C5H4ClNO2 in P21/c
functional: r²SCAN+rVV10
average electron effective mass: 1.70 m0

CuBa2F6 in C2/m
functional: r²SCAN shifted to the HSE06 gap
absorption threshold for vertical transitions at α = 1 μm⁻¹: 5.24 eV
calculated excess of the optical onset over the energy gap: 0.82 eV
absorption threshold for vertical transitions at α = 10 μm⁻¹: 7.39 eV
α_direct at λ = 589 nm: 0.00 per μm
η_max of an ideal 0.5 μm thick solar cell (direct transitions only): 0.0 %